zinc-blende Si0.5Ge0.5 in #216, iron atom occupying a silicon lattice site (Fe_Si), an ordered alloy, charge -2, spin 2, about Td symmetry, nucleus: Ge with 4 Si at 2.39 to 2.40 Å, 9.92 Å from the atom with the most spin, mean of 12 alike by DD-PBE0 on HSE06 geometries (remark: the isotropic part lacks core polarization) => ⁷³Ge isotropic HF parameter a 1.16 MHz, ⁷³Ge anisotropic hf coupling A_aniso (A∥ = A_iso + 2A_aniso) -0.08 MHz
diamond-cubic germanium, vacancy-arsenic pair (v_Ge–As_Ge), at the measured lattice, charge -2, spin 1/2, about Cs symmetry, nucleus: Ge with 4 Ge at 2.45 to 2.49 Å, 4.32 Å from the atom with the most spin, mean of 2 alike by HSE06 hybrid DFT (remark: probably depends on the cell's size; sensitive to the k-mesh; the isotropic part lacks core polarization) => ⁷³Ge isotropic HF parameter a -9.39 MHz, ⁷³Ge anisotropic hf coupling A_aniso (A∥ = A_iso + 2A_aniso) -2.17 MHz